First-principles data

| Compound | Symmetry | Method | Remark | B/G ratio | Longitudinal wave velocity [km/s] | Transverse speed of sound [km/s] | Mean sound speed [km/s] | Debye temperature [K] | Lower limit of lattice thermal conductivity [W m-1 K-1] |
|---|---|---|---|---|---|---|---|---|---|
| cubic Nb3Al2N | P4132 | r2SCAN meta-GGA | metallic, and in good metals electrons carry most of the heat | 1.70 | 7.49 | 4.30 | 4.78 | 583 | 1.5 |
| alpha-FeP4 | - | r2SCAN meta-GGA | - | 1.16 | 8.63 | 5.47 | 6.01 | 736 | 1.8 |
| orthorhombic BaLa2Se4 | Cmcm | r2SCAN+rVV10 | - | 2.36 | 3.85 | 2.00 | 2.24 | 209 | 0.43 |
| monoclinic Ca2AlF8 | C2/m | r2SCAN meta-GGA | - | 2.57 | 5.96 | 3.01 | 3.38 | 433 | 1.2 |